DFT results

formula, space group, case, theory, D(E) averaged from about 0.2 eV below to about 0.2 eV above E_F [states/eV per atom]
Hf2Ti3Ge4, P21/c, "(010) surface, 10.3 Å film", EV93, 0.743